Simulation summary

## vitreous InGaZnO4, reaction Ga-O + HF → Ga-F + H-O of one molecule with one Ga-O bond, at one 1.84 Å bond picked as typical, with the attacked Ga bonded to 4 O, and the leaving O to 2 Ga and 2 In at angles of 104°, 121° and 135° to the bond, in the product
r2SCAN+rVV10 results
remark: a learned potential made the glass; other bonds change too; the molecule falls apart with no barrier; the attacked bond doesn't fully break
distance from the attacked Ga to the leaving O: 1.89 Å
distance from the attacked Ga to the molecule's F: 2.09 Å
distance from the molecule's F to the transferred H: 3.28 Å
distance from the leaving O to the transferred H: 0.97 Å